First-principles data

Crystal, System, Theory, Remark, Result
interstitial C near the interface of SiO2 with the ±c faces of 4H-SiC, "6.8 Å into the 4H-SiC from interface 1, the Si face, (0001), of 4H-SiC against SiO2, bonded to 1 C + 2 Si at charge +2, bonded to 1 C + 3 Si at charge -2", DFT-HSE06, one site in one model, "spin-only total magnetic moment of the supercell, charge state 0 2 μB; shortest bond distance from the C atom, to a neighboring C, charge state 0 1.371 Å; IAO charge of the C atom, charge state 0 -0.64 e; largest atomic Hirshfeld spin population, on C, charge state 0 0.57 μB"
amorphous Ga-Zn oxide (Ga:Zn = 2:1), "Ga atom (bonded to 4 O; 3.97 Å from the defect) at an O vacancy holding two H (charge 0; as two H on metals; the missing O was bonded to 3 Ga; nearest metals Ga at 1.9 Å, Ga at 2.0 Å, Ga at 2.4 Å, Ga at 3.3 Å and Ga at 3.4 Å)", DFT-r2SCAN, such values missed their lab check; a learned potential made the glass, ⁷¹Ga quadrupole coupling C_Q (eQV_zz/h) -24.4 MHz; asymmetry parameter of the nuclear quadrupole interaction 0.82
vitreous Si2N2O, "reaction Si-N + HBr → Si-Br + H-N of one molecule with one Si-N bond, at one 1.75 Å bond picked as typical, with the attacked Si bonded to 2 O and 2 N, and the leaving N to 3 Si at angles of 131° and 132° to the bond", transition-state theory on r2SCAN+rVV10, "not checked against measurements; a learned potential made the glass; rough, as the saddle's unstable mode wasn't resolved; no tunnelling or back reaction", "lg A at 900 °C (prefactor A in s⁻¹, incl. ZPVE contribution) 12.4"
amorphous-phase InGaZnO4, "In atom (neighbours O at 2.08, 2.19, 2.21, 2.22 and 2.42 Å; nearest metal Zn at 2.95 Å; 2.14 Å from the defect) with the most spin in its sphere at an O vacancy (charge +1; the missing O was bonded to 1 In and 3 Zn; nearest metals Zn at 1.9 Å, Zn at 2.1 Å, In at 2.1 Å, Zn at 2.5 Å and Ga at 3.3 Å)", LAK on r2SCAN geometries, not checked against measurements; a learned potential made the glass; it may ionize in a larger cell; the isotropic part lacks core polarization; this form is never the stable one in HSE06, ¹¹⁵In Fermi contact hyperfine coupling 2161 MHz; principal ¹¹⁵In hyperfine coupling constant of least magnitude 2110 MHz; principal hyperfine parameter Aii of ¹¹⁵In (second largest in magnitude) 2113 MHz; strongest principal hyperfine coupling to the indium-115 nucleus 2260 MHz
"WO2I2(ads) on Si-terminated WSi2(112), tetragonal phase", -, RPBE//rev-vdW-DF2, "the same calculation in rev-vdW-DF2 missed its lab check on binding energies; the surface itself rearranges; some starts fell apart, so it may be short-lived", Gibbs adsorption energy within the harmonic approximation at 200 °C and 10 Pa -0.03 eV; Gibbs adsorption energy within the harmonic approximation at 300 °C and 10 Pa 0.27 eV; Gibbs adsorption energy within the harmonic approximation at 400 °C and 10 Pa 0.56 eV
"TiO2:Mg (rutile, 1 Mg_Ti + 1 V_O in 8 f.u.)", "lowest arrangement found, stress-free, space group Cm, the ideal rutile cell's axes a ≤ b", DFT-PBEsol, the same calculation in PBEsol on the r2SCAN+rVV10 structure missed its lab check, optical dielectric constant along the a axis 6.00; relative permittivity at optical frequencies for E ∥ b 6.00; ε^∞_cc 6.83
amorphous Zr61Ni39 with one added Sb atom, "relaxed from the largest voids, mean over sites", RPBE on r2SCAN geometries, not checked against measurements; a learned potential made the glass, "formation energy in the Sb-rich limit (bulk Sb reference) -0.99 eV; E_sol(TS) of the lowest-barrier hop, ref. bulk Sb 0.17 eV"
RuO3(OH)* + H* -> RuO3* + H2O* on Ru (0001), -, rev-vdW-DF2, this method puts whole depositions too far uphill, reaction energy at infinite separation of the adsorbed species 0.14 eV
amorphous indium gallium zinc oxide with an atomic ratio of In:Ga:Zn = 3:1:2, "O atom (bonded to 3 In and 1 Zn; 3.43 Å from the defect) at an O vacancy (charge 0; the missing O was bonded to 3 In and 1 Zn; nearest metals Zn at 1.5 Å, In at 2.0 Å, In at 2.4 Å, In at 2.7 Å and In at 3.4 Å)", HSE06 on r2SCAN geometries, such values missed their lab check; a learned potential made the glass; includes a lasting rearrangement of the glass, ¹⁷O quadrupolar coupling constant C_Q -1.52 MHz
the reaction ZnF* → Zn* + F* on Ir(111), -, rev-vdW-DF2, this method puts whole depositions too far uphill, reaction energy at infinite separation of the adsorbed species 0.74 eV
polar orthorhombic (Pca21) ZrO2 with La on 6.25% of the cation sites and Nb on 6.25% of the cation sites, "stress-free, one quasi-random Zr28La2Nb2O64 cell, lowest unconstrained path found for polarization reversal in 32 formula units", HSE06 on r2SCAN+rVV10 geometries, -, calculated energy band gap (at the transition state) 4.8 eV
"methylated amorphous SiO2 (a model of SiOCH), with 2.8 Si-CH3 and 1.4 OH per nm²", "reaction Ru(tmm)(CO)3 → Ru(tmm)(CO)2* + CO (Ru(tmm)(CO)3 = tricarbonyl(trimethylenemethane)ruthenium) at a full inhibitor layer of (dimethylamino)trimethylsilane (bound by SiMe3(NMe2) + H* → SiC3H9* + C2H7N; 0.7 per nm²), 1.45 nm² cell, gas at 10 Pa", transition-state theory on optB88-vdW//r2SCAN+rVV10, not checked against measurements; one patch of a glass that a learned potential made; the slab may have a lower form; with estimated vibrations, "Arrhenius activation energy for reaction from the adsorbed state (250 °C) 1.80 eV; log10 k_fwd (k_fwd in s⁻¹, adsorbed reactant) at 250 °C -4.3; log10(k_−1/s⁻¹) for the reverse step at 250 °C 10.6; Arrhenius activation energy for product desorption into the gas phase at 250 °C 0.28 eV; log10 k_des (k_des in s⁻¹) for the gaseous product at 250 °C 11.3; log10 of the fraction of impinging molecules that react at 250 °C -15.9"